First-principles data

According to RPBE + transition-state theory with r²SCAN vibrations, the Mo atom adsorbed on Si-terminated MoSi2(112) (C11b phase) (terminating atoms displaced, lowest energy found at the periodicity of the truncated bulk) (remark: the same calculation in r2SCAN missed its lab check on pure metals' adatoms; a lower path may exist; may depend on the cell's size; uses lower magnetic states in which it wasn't relaxed; this form of the face wouldn't be stable in equilibrium; may not be converged with the cell's size) has a log₁₀ δD (surface mass transport, cm³/s, 100 °C, across [11-1], stoichiometric) of -55.2, a log₁₀ δD (surface mass transport, cm³/s, 300 °C, across [11-1], stoichiometric) of -38.8 and a log₁₀ δD (surface mass transport, cm³/s, 400 °C, across [11-1], stoichiometric) of -34.2.